[r2SCAN] tetragonal Sc2IrAgC (P4/mmm): ⟨q_Bader⟩(Sc) = 1.66 e, ⟨q_Bader⟩(Ir) = -0.73 e, ⟨q_Bader⟩(Ag) = -1.09 e, ⟨q_Bader⟩(C) = -1.50 e
[r2SCAN] monoclinic Y2AgAu6 (C2/m): optical absorption per unit volume of a small spherical particle in water between 400 and 700 nm = 23 μm²/μm³, optical absorption per unit volume of a small spherical particle in water between 700 and 1350 nm = 6.4 μm²/μm³
[r2SCAN] tetragonal Ta2NbFe3 (P4/mmm): unscreened plasma energy of the conduction electrons = 5.18 eV, minimum unscreened ħω_p over polarizations = 4.79 eV, position of the lowest plasmon resonance = 20.71 eV, solar absorptance of an opaque sample = 41 %, luminous transmittance of a 10 nm thick film = 19 %, width of the photon-energy range with hyperbolic dispersion = 0.00 eV
[r2SCAN] cubic K2NpPuO6 (Fm-3m): minimum neptunium–oxygen bond distance d_min = 2.07 Å, minimum plutonium–oxygen bond distance d_min = 2.21 Å, minimum potassium–oxygen bond distance d_min = 3.03 Å